Mn4NiSb5 in P-6m2 by r²SCAN -> formation energy -0.2 eV/atom
F5Fe in Cmcm by r2SCAN+U -> formation energy -1.7 eV/atom